First-principles data

hawleyite (CdS) was studied in DFT (r2SCAN), where its energy relative to wurtzite equals 2.68 meV atom⁻¹.